First-principles data

trigonal Ge2Si5C (P3m1, no. 156), C_Si⁰ defect (site 4 of 5), 32-atom supercell / PBEsol / density of electronic states g(E) within roughly 0.4 eV on either side of the Fermi level 0.116 states/eV per atom
cubic Y-Ag compound YAg5 (F-43m, no. 216), Pt_Ag defect (6-fold site), 1 out of 20 / PBEsol / density of electronic states g(E) within roughly 0.4 eV on either side of the Fermi level 0.467 states/eV per atom
rhombohedral SnGe3Si10 (R3m, no. 160), P_Si defect (site 7 of 10), 1 out of 30 / PBEsol / density of electronic states g(E) within roughly 0.4 eV on either side of the Fermi level 0.160 states/eV per atom
hexagonal Pt-Pd-Cu compound Pt6Pd2Cu (P-6m2, no. 187) / PBEsol / density of electronic states g(E) within roughly 0.4 eV on either side of the Fermi level 1.306 states/eV per atom
monoclinic Sr-Ca-Mg compound SrCa8Mg4 (C2/m, no. 12), Ta_Ca defect (14-fold site), 1 out of 16 / N12 / density of electronic states g(E) within roughly 0.4 eV on either side of the Fermi level 1.158 states/eV per atom
Rh4SiP (R-3m), As substituting for P, 1 in 4 / OFR2 / density of electronic states g(E) within roughly 0.4 eV on either side of the Fermi level 0.567 states/eV per atom
D022 Al3V, Au_V defect, doped with 11.1% gold / r2SCAN+SOC / density of electronic states g(E) within roughly 0.4 eV on either side of the Fermi level 0.274 states/eV per atom
orthorhombic Ge5Si4C (Imm2, no. 44), Si_Ge⁰ defect (site 2 of 5), 50-atom supercell / LDA / density of electronic states g(E) within roughly 0.4 eV on either side of the Fermi level 0.072 states/eV per atom
Mg2Pd3Si (R-3m), Bi substituting for Si, 1 in 4 / r2SCAN+SOC / density of electronic states g(E) within roughly 0.4 eV on either side of the Fermi level 0.272 states/eV per atom
tetragonal ordered AlZrTe0.25Se0.75 (I4mm, no. 107) / PBEsol / density of electronic states g(E) within roughly 0.4 eV on either side of the Fermi level 0.682 states/eV per atom / energy of mixing ΔE_mix (reference states: AlZrTe and AlZrSe, both in space group P4/nmm) 13.75 meV/atom
A15 Mo3Pt (Pm-3n), Pd substituting for Pt, 1 in 8 / PBEsol / density of electronic states g(E) within roughly 0.4 eV on either side of the Fermi level 0.984 states/eV per atom
cubic W-Cr-Mn compound WCrMn4 (F-43m, no. 216), Sb_Cr defect, 1 out of 4 / PBEsol / density of electronic states g(E) within roughly 0.4 eV on either side of the Fermi level 1.341 states/eV per atom
β-GaCo, Zr_Ga defect, 1 out of 16 / BEEF-vdW / density of electronic states g(E) within roughly 0.4 eV on either side of the Fermi level 0.577 states/eV per atom / degree of spin polarisation around E_F 13.61 % / cell spin magnetic moment 2.847 Bohr magnetons / maximum local spin moment 0.218 Bohr magnetons
Sr7Bi3O2 (I4/mmm), Ba substituting for Sr (site 3 of 3), 1 in 14 / r2SCAN+SOC / density of electronic states g(E) within roughly 0.4 eV on either side of the Fermi level 0.421 states/eV per atom
monoclinic IrWO5 (iridium tungsten oxide) (Pm, no. 6), P_O defect (next to 1 Ir and 1 W), 1 out of 20 / r²SCAN / density of electronic states g(E) within roughly 0.4 eV on either side of the Fermi level 0.282 states/eV per atom
trigonal Mo2NbSe2Te4 (P3m1, no. 156), V_Mo⁰ defect (site 2 of 2), 36-atom supercell / optB88-vdW (remark: doubtful: the cells may differ in a second way, such as a distortion that only some of them made, so their differences needn't come from the stated change) / density of electronic states g(E) within roughly 0.4 eV on either side of the Fermi level 0.543 states/eV per atom